DFT results

gas-phase electron-impact dissociative ionization ZrCl(OH)3 + e⁻ → OH⁺ + ZrCl(OH)2 + 2e⁻; CCSD(T)//ωB97X-D3(BJ) (remark: not checked against measurements); thermochemical threshold at 0 K 18.35 eV
electron-induced dipolar dissociation of gaseous MoI5 into I⁻ and MoI4⁺; r²SCAN-D4//ωB97X-D3(BJ) (remark: not checked against measurements); thermochemical threshold at 0 K 5.48 eV
gas-phase electron-impact dissociative ionization Lu(OH)3 + e⁻ → OH⁺ + Lu(OH)2 + 2e⁻; CCSD(T)//ωB97X-D3(BJ) (remark: not checked against measurements); thermochemical threshold at 0 K 18.09 eV
gas-phase DI channel e⁻ + MnBr(CO)4 → 2e⁻ + Mn(CO)4⁺ + Br; ωB97M-V//ωB97X-D3(BJ) (remark: not checked against measurements; far from the other functionals; a ground state's spin is unsure); thermochemical threshold at 0 K 9.91 eV
gas-phase dissociative ionization e⁻ + V(OiPr)2 → V(OiPr)⁺ + OiPr + 2 e⁻; PBE0-D3(BJ)//ωB97X-D3(BJ) (remark: not checked against measurements); thermochemical threshold at 0 K 11.03 eV
the gas-phase dissociative ionization e⁻ + RhCl2(OH) → RhCl(OH) + Cl⁺ + 2 e⁻; CCSD(T)//ωB97X-D3(BJ) (remark: not checked against measurements; some of this molecule's thresholds have a large triples correction; a ground state's spin is unsure); thermochemical threshold at 0 K 15.30 eV
dissociative attachment of a free electron to GaCl2 (gas phase, products GaCl⁻ and Cl); CCSD(T)//ωB97X-D3(BJ) (remark: not checked against measurements); thermochemical threshold at 0 K 1.77 eV
gas-phase dissociative electron attachment e⁻ + MoCp(allyl)(CO)2 → MoCp(CO)2 + allyl⁻; B2GP-PLYP-D3(BJ)//ωB97X-D3(BJ) (remark: not checked against measurements); thermochemical threshold at 0 K 3.23 eV
gas-phase dissociative ionization e⁻ + RhMe3 → RhMe2 + CH3⁺ + 2 e⁻; CCSD(T)//ωB97X-D3(BJ) (remark: not checked against measurements); thermochemical threshold at 0 K 12.36 eV
gas-phase dissociative ionization e⁻ + SiMe3 → SiMe2 + CH3⁺ + 2 e⁻; ωB97M-V//ωB97X-D3(BJ) (remark: not checked against measurements); thermochemical threshold at 0 K 12.31 eV
the gas-phase dissociative electron attachment e⁻ + Sb(SiMe3) → Sb⁻ + SiMe3; r²SCAN-D4//ωB97X-D3(BJ) (remark: not checked against measurements); thermochemical threshold at 0 K 1.18 eV
gas-phase dissociative ionization e⁻ + Si(NMe2)3(OH) → Si(NMe2)2(OH)⁺ + NMe2 + 2 e⁻; r²SCAN-D4//ωB97X-D3(BJ) (remark: not checked against measurements); thermochemical threshold at 0 K 9.40 eV
dissociative attachment of a free electron to MoO2Br (gas phase, products MoO2⁻ and Br); PBE0-D3(BJ)//ωB97X-D3(BJ) (remark: not checked against measurements); thermochemical threshold at 0 K 1.86 eV
dissociative attachment of a free electron to AcOH (gas phase, products CH2C(O)OH⁻ and H), parent molecule: acetic acid; r²SCAN-D4//ωB97X-D3(BJ) (remark: not checked against measurements); thermochemical threshold at 0 K 2.37 eV
gas-phase dissociative ionization e⁻ + nPrCOOH → CH2C(O)OH + C2H5⁺ + 2 e⁻, parent molecule: butyric acid; ωB97M-V//ωB97X-D3(BJ); thermochemical threshold at 0 K 11.61 eV
gas-phase dissociative ionization e⁻ + ZnMe(O2CH) → Zn(O2CH)⁺ + CH3 + 2 e⁻; ωB97M-V//ωB97X-D3(BJ) (remark: not checked against measurements); thermochemical threshold at 0 K 11.41 eV
gas-phase ion-pair formation e⁻ + GeCl3(Me-amd) → GeCl2(Me-amd)⁺ + Cl⁻ + e⁻, Me-amd: N,N'-dimethylacetamidinato; B2GP-PLYP-D3(BJ)//ωB97X-D3(BJ) (remark: not checked against measurements); thermochemical threshold at 0 K 6.03 eV
the gas-phase dissociative electron attachment e⁻ + TeHCl → TeCl⁻ + H; B2GP-PLYP-D3(BJ)//ωB97X-D3(BJ) (remark: not checked against measurements); thermochemical threshold at 0 K 0.21 eV
gas-phase dissociative electron attachment e⁻ + SiF(NMe2) → Si(NMe2) + F⁻; PBE0-D3(BJ)//ωB97X-D3(BJ) (remark: not checked against measurements); thermochemical threshold at 0 K 2.89 eV
gas-phase dissociative ionization e⁻ + EtCOOH → CH3CH2CO2⁺ (rearranged) + H + 2 e⁻, parent molecule: propionic acid; ωB97M-V//ωB97X-D3(BJ); thermochemical threshold at 0 K 11.62 eV
gas-phase dissociative ionization e⁻ + AlEt3 → AlEt2 + C2H5⁺ + 2 e⁻; ωB97M-V//ωB97X-D3(BJ) (remark: not checked against measurements); thermochemical threshold at 0 K 11.35 eV
dissociative attachment of a free electron to SiFClI2 (gas phase, products SiFI2⁻ and Cl); B2GP-PLYP-D3(BJ)//ωB97X-D3(BJ) (remark: not checked against measurements); thermochemical threshold at 0 K 1.43 eV
the gas-phase dissociative ionization e⁻ + Hf(OMe)4(CO) → Hf(OMe)4⁺ + CO + 2 e⁻; PBE0-D3(BJ)//ωB97X-D3(BJ) (remark: not checked against measurements); thermochemical threshold at 0 K 9.05 eV
gas-phase ion-pair formation e⁻ + InMe(OSiH3) → In(OSiH3)⁺ + CH3⁻ + e⁻; PBE0-D3(BJ)//ωB97X-D3(BJ) (remark: not checked against measurements); thermochemical threshold at 0 K 9.77 eV